HSE gives ZrSnO4 (P2/c, monoclinic) a net magnetization of 0.00 Bohr magnetons per atom.
r²SCAN gives GaCr5Se8 (C2/m, monoclinic) a net magnetization of 1.07 Bohr magnetons per atom.
r²SCAN gives Ba4Fe4O11 (P1, triclinic) a net magnetization of 0.00 Bohr magnetons per atom.
r²SCAN predicts that Sr2FePdO6 (R-3, rhombohedral) has a net magnetization of 0.00 Bohr magnetons per atom.
r²SCAN predicts that Fe5Co4Ge (R-3m) has a net magnetization of 2.00 Bohr magnetons per atom.
r2SCAN+rVV10 predicts that vacancy-ordered double perovskite Rb2TeCl6 (Fm-3m, cubic) has a net magnetization of 0.00 Bohr magnetons per atom.
r2SCANh predicts that Na2UO4 (Pccn, orthorhombic) has a net magnetization of 0.00 Bohr magnetons per atom.
r²SCAN predicts that Cu2BeGeSe4 (I-4) has a net magnetization of 0.00 Bohr magnetons per atom.
HSE predicts that Mn2SbO2(AsO4) (Pnma, orthorhombic) has a net magnetization of 0.00 Bohr magnetons per atom.
r2SCAN+rVV10 predicts that double perovskite Cs2AgInF6 (Fm-3m, cubic) has a net magnetization of 0.00 Bohr magnetons per atom.
r2SCAN+U predicts that TbCu(SO4)(OH)3 (Pnma, orthorhombic) (remark: 4f moments left out; the magnetic order is undecided) has a net magnetization of 0.08 Bohr magnetons per atom.
r²SCAN gives ScMn6AlGe5 (P-6m2, hexagonal) a net magnetization of 0.00 Bohr magnetons per atom.
r²SCAN gives Ti5S2 (C2/c) a net magnetization of 0.00 Bohr magnetons per atom.
r²SCAN predicts that YIn(PO4)2 (I-4m2, tetragonal) has a net magnetization of 0.00 Bohr magnetons per atom.
r2SCAN+rVV10 gives Ge3P4 (P-43m, cubic) a net magnetization of 0.00 Bohr magnetons per atom.
r2SCAN+U gives Li5Fe7O12 (C2, monoclinic) a net magnetization of 0.54 Bohr magnetons per atom.